DFT results

compound; space group; method; formation energy [eV/atom]
trigonal WMoN2; P-3m1, no. 164; MACE-MPA-0 (machine-learned potential); -0.31